DFT results

Au2BaCaSr (space group C2/m) by DFT (r2SCAN) → unscreened Drude plasma energy 2.35 eV, unscreened plasma energy (minimum over polarisation directions) 2.13 eV, lowest plasmon frequency 3.00 eV, width of the transparency window above the plasmon 0.00 eV, plasmonic quality factor −ε1/ε2 at 633 nm 1.1, solar-weighted absorptance of an optically thick sample 36 %
Nb2TiZn6 (space group P6/mmm) by DFT (r2SCAN) → unscreened Drude plasma energy 3.05 eV, unscreened plasma energy (minimum over polarisation directions) 2.25 eV, lowest plasmon frequency 16.34 eV, solar-weighted absorptance of an optically thick sample 46 %, daylight transmission at 10 nm thickness 24 %, bandwidth of hyperbolic dispersion 0.00 eV
GeMgNSr2 (space group P4/mmm) by DFT (r2SCAN) → unscreened Drude plasma energy 2.77 eV, unscreened plasma energy (minimum over polarisation directions) 1.61 eV, lowest plasmon frequency 9.99 eV, solar-weighted absorptance of an optically thick sample 61 %, daylight transmission at 10 nm thickness 43 %, bandwidth of hyperbolic dispersion 0.55 eV
IrSe2 (space group C2/m) by DFT (r2SCAN) → unscreened Drude plasma energy 1.99 eV, unscreened plasma energy (minimum over polarisation directions) 1.30 eV, lowest plasmon frequency 22.18 eV, solar-weighted absorptance of an optically thick sample 55 %, daylight transmission at 10 nm thickness 26 %, bandwidth of hyperbolic dispersion 0.08 eV
AuLaPd4 (space group Cmmm) by DFT (r2SCAN) → unscreened Drude plasma energy 4.09 eV, unscreened plasma energy (minimum over polarisation directions) 3.82 eV, lowest plasmon frequency 8.24 eV, plasmonic quality factor −ε1/ε2 at 633 nm 0.09, solar-weighted absorptance of an optically thick sample 41 %, daylight transmission at 10 nm thickness 20 %
antiperovskite Co3CuN by DFT (r2SCAN) → unscreened Drude plasma energy 2.97 eV, lowest plasmon frequency 12.02 eV, solar-weighted absorptance of an optically thick sample 48 %, daylight transmission at 10 nm thickness 21 %, average imaginary part of the interband relative permittivity (800–2500 nm) 26
Ca2Pd2Sr (space group C2/c) by DFT (r2SCAN) → unscreened Drude plasma energy 2.82 eV, unscreened plasma energy (minimum over polarisation directions) 2.37 eV, lowest plasmon frequency 9.13 eV, plasmonic quality factor −ε1/ε2 at 633 nm 0.75, solar-weighted absorptance of an optically thick sample 41 %, daylight transmission at 10 nm thickness 51 %
AuLa2Te (space group Cmcm) by r²SCAN+rVV10 → unscreened Drude plasma energy 2.73 eV, unscreened plasma energy (minimum over polarisation directions) 2.04 eV, lowest plasmon frequency 12.15 eV, plasmonic quality factor −ε1/ε2 at 633 nm 0.08, solar-weighted absorptance of an optically thick sample 52 %, daylight transmission at 10 nm thickness 57 %
BiCdSb (space group P1) by r²SCAN+rVV10 → unscreened Drude plasma energy 5.47 eV, unscreened plasma energy (minimum over polarisation directions) 4.91 eV, lowest plasmon frequency 12.52 eV, plasmonic quality factor −ε1/ε2 at 633 nm 0.78, solar-weighted absorptance of an optically thick sample 25 %, daylight transmission at 10 nm thickness 15 %
S2Se3Y6Zn (space group C2/m) by DFT (r2SCAN) → unscreened Drude plasma energy 3.29 eV, unscreened plasma energy (minimum over polarisation directions) 3.04 eV, lowest plasmon frequency 16.79 eV, plasmonic quality factor −ε1/ε2 at 633 nm 0.19, solar-weighted absorptance of an optically thick sample 53 %, daylight transmission at 10 nm thickness 52 %
CaPt4Sr2Zn3 (space group P-4m2) by DFT (r2SCAN) → unscreened Drude plasma energy 3.77 eV, unscreened plasma energy (minimum over polarisation directions) 3.69 eV, lowest plasmon frequency 10.94 eV, plasmonic quality factor −ε1/ε2 at 633 nm 0.21, solar-weighted absorptance of an optically thick sample 42 %, daylight transmission at 10 nm thickness 34 %
LaYMg2 (space group P4/mmm) by DFT (r2SCAN) → unscreened Drude plasma energy 2.75 eV, unscreened plasma energy (minimum over polarisation directions) 2.66 eV, lowest plasmon frequency 11.00 eV, plasmonic quality factor −ε1/ε2 at 633 nm 0.41, solar-weighted absorptance of an optically thick sample 40 %, daylight transmission at 10 nm thickness 29 %
CuLa3Mg3Pt2 (space group P-62m) by DFT (r2SCAN) → unscreened Drude plasma energy 3.44 eV, unscreened plasma energy (minimum over polarisation directions) 2.90 eV, lowest plasmon frequency 11.72 eV, plasmonic quality factor −ε1/ε2 at 633 nm 0.52, solar-weighted absorptance of an optically thick sample 37 %, daylight transmission at 10 nm thickness 32 %
Hf2Pt2CuZn (space group Ibam) by DFT (r2SCAN) → unscreened Drude plasma energy 3.51 eV, unscreened plasma energy (minimum over polarisation directions) 3.26 eV, lowest plasmon frequency 14.86 eV, plasmonic quality factor −ε1/ε2 at 633 nm 0.01, solar-weighted absorptance of an optically thick sample 42 %, daylight transmission at 10 nm thickness 21 %
NiRuP (space group F-43m) by DFT (r2SCAN) → unscreened Drude plasma energy 6.22 eV, lowest plasmon frequency 22.27 eV, plasmonic quality factor −ε1/ε2 at 633 nm 0.31, solar-weighted absorptance of an optically thick sample 38 %, daylight transmission at 10 nm thickness 29 %, average imaginary part of the interband relative permittivity (800–2500 nm) 26
Cu2Pt3Sc2 (space group C2/m) by DFT (r2SCAN) → unscreened Drude plasma energy 4.88 eV, unscreened plasma energy (minimum over polarisation directions) 4.07 eV, lowest plasmon frequency 11.10 eV, plasmonic quality factor −ε1/ε2 at 633 nm 0.33, solar-weighted absorptance of an optically thick sample 41 %, daylight transmission at 10 nm thickness 30 %
GePt8 (space group I4/mmm) by DFT (r2SCAN) → unscreened Drude plasma energy 5.71 eV, unscreened plasma energy (minimum over polarisation directions) 5.56 eV, plasmonic quality factor −ε1/ε2 at 633 nm 0.41, solar-weighted absorptance of an optically thick sample 29 %, daylight transmission at 10 nm thickness 17 %, bandwidth of hyperbolic dispersion 0.00 eV
CoMgY2 (space group P4/mmm) by DFT (r2SCAN) → unscreened Drude plasma energy 3.33 eV, unscreened plasma energy (minimum over polarisation directions) 2.61 eV, lowest plasmon frequency 12.03 eV, solar-weighted absorptance of an optically thick sample 45 %, daylight transmission at 10 nm thickness 27 %, bandwidth of hyperbolic dispersion 0.00 eV
Ir7Si (space group Fm-3m) by DFT (r2SCAN) → unscreened Drude plasma energy 7.32 eV, lowest plasmon frequency 15.76 eV, plasmonic quality factor −ε1/ε2 at 633 nm 0.25, solar-weighted absorptance of an optically thick sample 29 %, daylight transmission at 10 nm thickness 11 %, average imaginary part of the interband relative permittivity (800–2500 nm) 49
AsC2InTi4 (space group P-6m2) by DFT (r2SCAN) → unscreened Drude plasma energy 3.75 eV, unscreened plasma energy (minimum over polarisation directions) 2.57 eV, lowest plasmon frequency 16.52 eV, solar-weighted absorptance of an optically thick sample 48 %, daylight transmission at 10 nm thickness 25 %, bandwidth of hyperbolic dispersion 0.00 eV
C2CrY (space group P63/mmc) by DFT (r2SCAN) → unscreened Drude plasma energy 3.06 eV, lowest plasmon frequency 10.27 eV, solar-weighted absorptance of an optically thick sample 53 %, daylight transmission at 10 nm thickness 33 %, average imaginary part of the interband relative permittivity (800–2500 nm) 21
Ca2Ni3Si5 (space group Ibam) by DFT (r2SCAN) → unscreened Drude plasma energy 3.76 eV, unscreened plasma energy (minimum over polarisation directions) 3.33 eV, lowest plasmon frequency 16.88 eV, plasmonic quality factor −ε1/ε2 at 633 nm 0.23, solar-weighted absorptance of an optically thick sample 43 %, daylight transmission at 10 nm thickness 37 %
Ga5SnTi4 (space group P4/m) by DFT (r2SCAN) → unscreened Drude plasma energy 3.07 eV, unscreened plasma energy (minimum over polarisation directions) 2.60 eV, lowest plasmon frequency 16.03 eV, solar-weighted absorptance of an optically thick sample 45 %, daylight transmission at 10 nm thickness 23 %, bandwidth of hyperbolic dispersion 0.00 eV
C2SeTe3Y6 (space group C2/m) by DFT (r2SCAN) → unscreened Drude plasma energy 2.54 eV, unscreened plasma energy (minimum over polarisation directions) 1.72 eV, lowest plasmon frequency 15.99 eV, solar-weighted absorptance of an optically thick sample 68 %, daylight transmission at 10 nm thickness 47 %, bandwidth of hyperbolic dispersion 0.11 eV
TiRh2Pt (space group P4/mmm) by DFT (r2SCAN) → unscreened Drude plasma energy 5.50 eV, unscreened plasma energy (minimum over polarisation directions) 5.44 eV, lowest plasmon frequency 9.36 eV, solar-weighted absorptance of an optically thick sample 36 %, daylight transmission at 10 nm thickness 9 %, bandwidth of hyperbolic dispersion 0.00 eV
C2Hf4InSn (space group P-6m2) by DFT (r2SCAN) → unscreened Drude plasma energy 4.21 eV, unscreened plasma energy (minimum over polarisation directions) 2.82 eV, lowest plasmon frequency 15.65 eV, solar-weighted absorptance of an optically thick sample 46 %, daylight transmission at 10 nm thickness 29 %, bandwidth of hyperbolic dispersion 0.00 eV
LaSi4Zr2 (space group Immm) by DFT (r2SCAN) → unscreened Drude plasma energy 3.69 eV, unscreened plasma energy (minimum over polarisation directions) 3.30 eV, lowest plasmon frequency 15.79 eV, plasmonic quality factor −ε1/ε2 at 633 nm 0.14, solar-weighted absorptance of an optically thick sample 43 %, daylight transmission at 10 nm thickness 25 %
Bi5La3Ti (space group P63/mcm) by r²SCAN+rVV10 → unscreened Drude plasma energy 3.08 eV, unscreened plasma energy (minimum over polarisation directions) 1.95 eV, solar-weighted absorptance of an optically thick sample 48 %, daylight transmission at 10 nm thickness 24 %, average imaginary part of the interband relative permittivity (800–2500 nm) 25
Sr2MgAg4Al3 (space group P-4m2) by DFT (r2SCAN) → unscreened Drude plasma energy 5.17 eV, unscreened plasma energy (minimum over polarisation directions) 4.74 eV, lowest plasmon frequency 9.47 eV, plasmonic quality factor −ε1/ε2 at 633 nm 1.3, solar-weighted absorptance of an optically thick sample 26 %, daylight transmission at 10 nm thickness 39 %
Y2Zn3Al (space group Cm) by DFT (r2SCAN) → unscreened Drude plasma energy 3.43 eV, unscreened plasma energy (minimum over polarisation directions) 3.16 eV, lowest plasmon frequency 13.33 eV, plasmonic quality factor −ε1/ε2 at 633 nm 0.31, solar-weighted absorptance of an optically thick sample 43 %, daylight transmission at 10 nm thickness 34 %
Ba2Zn5Ge (space group Cmcm) by DFT (r2SCAN) → unscreened Drude plasma energy 2.41 eV, unscreened plasma energy (minimum over polarisation directions) 2.12 eV, lowest plasmon frequency 10.49 eV, plasmonic quality factor −ε1/ε2 at 633 nm 0.42, solar-weighted absorptance of an optically thick sample 40 %, daylight transmission at 10 nm thickness 30 %
Zr2MoPt (space group P4/mmm) by DFT (r2SCAN) → unscreened Drude plasma energy 4.60 eV, unscreened plasma energy (minimum over polarisation directions) 4.35 eV, lowest plasmon frequency 11.77 eV, solar-weighted absorptance of an optically thick sample 39 %, daylight transmission at 10 nm thickness 16 %, bandwidth of hyperbolic dispersion 0.00 eV